DFT results

compound  space group  case  theory  remark  E_vac − E_CBM [eV]  experiment
CoAlO3  R-3  (0001) facet, 12.9 Å thick film  TPSS  -  5.03  -
Sb8Se5STe6  P1  nanosheet, 1-layer  PBE+D3(BJ)  doubtful  4.70  -
BiSbSTe2  R3m  nanosheet, 3-layer-thick film  PBE+D3(BJ)  doubtful  4.04  -
4H-silicon carbide  -  (10-10) facet, 8.0 Å film with H-terminated surfaces  HSE06@PBE  -  1.86  -
SnPb3O4  I4mm  nanosheet, 2-layer-thick film  rev-vdW-DF2  doubtful  3.43  -
Zn5S4Se  R3m  (11-20) facet, 7.7 Å thick film  DFT (PBEsol)  -  3.57  -
2H beta-gallium selenide  -  nanosheet, 4-layer-thick film  PBE+D3  -  4.12  GaSe (phase not stated): electron affinity = 3.35 eV
antimony(III) telluride  Pnma  nanosheet, 1-layer  PBEsol+D3  -  3.90  -
WMoS4  Cm  nanosheet, 1-layer  r2SCAN+rVV10  -  4.10  -
SnGeSeTe  P4mm  (1 1 0) facet, 11.8 Å thick film  DFT (PBE)  -  3.70  -
Li2NbBiO6  R-3  (11-20) facet, 7.9 Å thick film  PBE0@PBE  -  5.67  -
cadmium orthosilicate  Pbam  (0 1 0) facet, 14.6 Å thick film  DFT (PBE)  -  4.65  -
SnPtS2Se2  Pm  sheet, 2 layers  HSE06@PBE  doubtful  4.28  -
Pb2CdAs2  Cmc2_1  (1 0 0) facet, 4.5 Å thick film  DFT (PBEsol)  -  2.96  -
BaSeS  Cc  (0 1 0) facet, 4.8 Å thick film  PBE+D3  -  3.55  -
AlGaSeS  -  nanosheet  PBE+D3  doubtful  3.58  -
PbO  Pmn21  sheet, 3 layers  DFT-LDA  -  3.10  -
tetragonal SiS2  I-42d  (110) surface, 6.0 Å film  DFT (PBEsol)  -  4.52  -
YScInN3  -  slab cut parallel to the (010) plane, thickness ≈ 7 Å, indices referred to the ordered cell  SCAN  -  2.48  -
rubidium borohydride  -  slab cut parallel to the (001) plane, thickness ≈ 10 Å, indices referred to the ordered cell  optB88-vdW  -  0.66  -
cadmium oxide  F-43m  (1 1 0) facet, 3.6 Å thick film  DFT (PBEsol)  -  4.78  -
BaSnS2  -  slab cut parallel to the (010) plane, thickness ≈ 12 Å  TPSS  -  1.80  -
germanium telluride  -  slab cut parallel to the (11-20) plane, approximately 13 Å thick, with Cd on the outermost Ge sites  DFT (r2SCAN)  -  4.16  -
ScSbSe2Te  -  sheet  hybrid DFT (HSE06)  doubtful  4.61  -